Within GGA-PBEsol, C4VMo7 in P3m1 is found to have a bulk modulus B0 of 284 GPa.

Ti3W5 in Pm, monoclinic was studied in EAM (force field), where its bulk modulus B0 equals 206 GPa.

TiSiC2 in P-4m2, tetragonal was studied in DFT-LDA, where its bulk modulus B0 equals 199 GPa.

Within GGA-PBEsol, PtIrSr2Ge6 in Amm2, orthorhombic is found to have a bulk modulus B0 of 93 GPa.

LiHTe in P21/m, monoclinic was studied in r²SCAN (remark: doubtful: it relaxed to a cell whose proportions differ from the given one's by over 8%), where its bulk modulus B0 equals 13 GPa.

Within SevenNet-l3i5 (machine-learned potential), PtRh2Ru in I-4m2, tetragonal is found to have a bulk modulus B0 of 285 GPa.

WMnBaO6 in P312, trigonal was studied in GGA-PBEsol, where its bulk modulus B0 equals 102 GPa.

MoRu3RhAl3 in Amm2 was studied in GGA-PBEsol, where its bulk modulus B0 equals 242 GPa.

Within MACE-MPA-0 (machine-learned potential), MnLaBaO4 in I4mm, tetragonal is found to have a bulk modulus B0 of 86 GPa.

SnPbSr2O in P4/mmm, tetragonal was studied in MACE-MPA-0 (machine-learned potential), where its bulk modulus B0 equals 47 GPa.

Within GGA-PBEsol, Sc2O2S in P-3m1 is found to have a bulk modulus B0 of 149 GPa.

Within MACE-MPA-0 (machine-learned potential), MnMo2Ta in Immm, orthorhombic is found to have a bulk modulus B0 of 254 GPa.

CaPdSiN in P4/nmm was studied in PET-OMAD-S (machine-learned potential), where its bulk modulus B0 equals 115 GPa.

Within GGA-PBEsol, BaCa2LaIr in P4/mmm is found to have a bulk modulus B0 of 35 GPa.

Within GGA-PBEsol, ZnHgCd2S4 in P3m1, trigonal is found to have a bulk modulus B0 of 64 GPa.

Within GGA-PBEsol, PbSr3Te4 in Pmmm, orthorhombic is found to have a bulk modulus B0 of 37 GPa.

Within PET-OMat-S (machine-learned potential), GaRhLa in Amm2, orthorhombic is found to have a bulk modulus B0 of 78 GPa.

Mg2PbSnSe4 in P2/m was studied in PET-MAD-S 1.6 (machine-learned potential), where its bulk modulus B0 equals 55 GPa.

Within rVV10, AuSeO3 in P-1, triclinic is found to have a bulk modulus B0 of 27 GPa.

W2IrPt in Cmmm was studied in PET-MAD-S 1.6 (machine-learned potential), where its bulk modulus B0 equals 279 GPa.

Al3AgY3Ge2 in P-62m, hexagonal was studied in GGA-PBEsol, where its bulk modulus B0 equals 88 GPa.

Within r²SCAN, Lu2LiO3H in Immm, orthorhombic is found to have a bulk modulus B0 of 167 GPa.

Within GGA-PBEsol, Sc3RhAl3Sn2 in P-62m is found to have a bulk modulus B0 of 95 GPa.

Within GGA-PBEsol, Hf6N2O in P-31m is found to have a bulk modulus B0 of 191 GPa.